DFT results

According to DFT (PBE), ordered Sc₀.₅Ga₀.₅N (R-3m, no. 166) (constrained to the ScInN₂ lattice) has a lowest zone-centre optic mode frequency (negative when imaginary) of -91.60 cm^-1, a mean clamped-ion dielectric constant of 10.46 and an orientationally averaged refractive index in the long-wavelength limit of 3.235.
According to MACE-MPA-0+D3(BJ) (machine-learned potential), SbAsP2 (P1) (+2.25% shear strain between [010] and [100]) has a lowest zone-centre optic mode frequency (negative when imaginary) of 78.02 cm^-1.